{"compound": "the reaction Ru(C6H6)(tmm)(g) + 10 HCHO(g) → Ru(s) + 5 C2H2(g) + 10 CO(g) + 11 H2(g)", "system": "tmm: trimethylenemethane", "method": "rev-vdW-DF2", "remark": "this method missed its lab check, putting depositions too far uphill", "electronic contribution to the reaction energy [eV]": 14.41, "free energy of reaction, ΔGr, at 200 °C and a partial pressure of 1 bar for each gas [eV]": 2.19, "free energy of reaction, ΔGr, at 300 °C and a partial pressure of 1 bar for each gas [eV]": 0.13, "free energy of reaction, ΔGr, at 400 °C and a partial pressure of 1 bar for each gas [eV]": -1.96}